Computed values

N6 Ti2 W3 Zr1 [P4/mmm]
functional: HISS+SOC
theoretical bandgap energy: 0.00 eV

Ba1 Bi2 O4 S2 [C2]
functional: PBEsol+D3(BJ)
hole effective mass (harmonic mean over directions): 1.504 m_0

Ca2 Co3 Cu1 [R-3m]
functional: WC
DOS near E<sub>F</sub> (about ±0.2 eV): 0.781 states/eV per atom
spin polarisation near the Fermi level: -46.28 %
highest spin moment of any atom: 1.361 Bohr magnetons

Cu2Al3 [P-3m1], +2% uniaxial strain along [11-20]
functional: DFT (PBEsol)
lowest ω<sub>opt</sub>(Γ) (< 0 if imaginary): 112.2 cm⁻¹

Cu1 Hf1 Ti1 Zn1 [P4mm], on the lattice of HfTiAuCu
functional: HSE06 hybrid DFT
DOS near E<sub>F</sub> (about ±0.2 eV): 0.267 states/eV per atom
Fermi-surface average of v<sub>F</sub>: 6.126 10⁵ m/s

Be1 Br1 I3 Na2 [Cm]
functional: r2SCAN meta-GGA
remark: without LO-TO splitting
highest Γ-point phonon frequency: 473 cm⁻¹

Al4 Nb1 W3 [Pm], on the lattice of Ti3NbAl4
functional: DFT (PBEsol)
lowest ω<sub>opt</sub>(Γ) (< 0 if imaginary): 44.32 cm⁻¹

WTlOI3Br [Cm]
functional: r2SCAN+rVV10
DOS near E<sub>F</sub> (about ±0.4 eV): 0.473 states/eV per atom
highest Γ-point phonon frequency of the simulation cell: 413.0 cm⁻¹
mixing energy relative to WTlOBr<sub>4</sub> and WTlOI<sub>4</sub> in the C2/m structure: 0.878 meV/atom